DFT results

PdCuZnAl, (110) film, about 11 Å thick | DFT-HSE06 | density of states within about 0.2 eV of the Fermi energy: 0.269 states/eV per atom
Sn2GeSi3N8 [Cc] | DFT-r2SCAN | calculated energy gap: 2.47 eV
InYGa [P-62m] | BEEF-vdW | formation energy from the elements: -0.47 eV/atom
RhPt2Pd8 (001) [C2/m], 17.7 Å thick film | BLYP (remark: doubtful: it includes the strain energy of another functional's geometry) | surface formation energy: 1.30 J m-2
Nb2CuCS2 [P3m1], W atom occupying a Nb lattice site (W_Nb) (3-fold site), 1 out of 8 | r²SCAN+SOC | energy of substitution: 2.03 eV
ScInW2O8 [P-3m1], neutral W vacancy, 36-atom cell, from the pure elements | MS-PBEl (remark: doubtful: it includes the strain energy of another functional's geometry) | formation energy E_f: 3.01 eV
Pb2SnSTe2 (11-20) [P3m1], 6.6 Å thick film | DFT-HSE06 | average nearest-neighbor distance: 2.791 Å | distance between the top and bottom atomic planes of the slab: 4.658 Å | minimum interatomic distance: 2.404 Å
ilmenite magnesium titanium trioxide, Ga atom occupying a Ti lattice site (Ga_Ti), 1 out of 8 | DFT-r2SCAN | total magnetic moment per cell: 1 μB | highest spin magnetic moment among all atomic sites: 0.190 μB
Ni3AlTe4 [I-42m] | DFT-r2SCAN | density: 6.077 g/cm^3 | average nearest-neighbor distance: 2.489 Å | lattice parameter a: 5.788 Å | cell length c: 11.64 Å | mean separation ⟨d⟩ between nickel and its 4 closest neighbors: 2.467 Å
IrRu3Pt2Ni2Si8 [Cm] | PET-OMat-S (machine-learned potential) | highest Gamma-point phonon wavenumber of the calculated cell: 418.1 cm^-1 | enthalpy of mixing ΔH_mix from the Amm2 end members Ir2PtNiSi4 and Ru2PtNiSi4: -4.205 meV/atom
GaTeSiAs [P3m1] | HSE06+D3 | lattice parameter a: 3.852 Å | cell length c: 8.294 Å | density: 4.679 g/cm^3 | average nearest-neighbor distance: 2.452 Å | mean spacing of neighbouring layers: 8.294 Å
nickel monosilicide (NiSi) [Pmmn], Mn atom occupying a Si lattice site (Mn_Si), 1 out of 16 | DFT-PBEsol | energy of substitution: 1.14 eV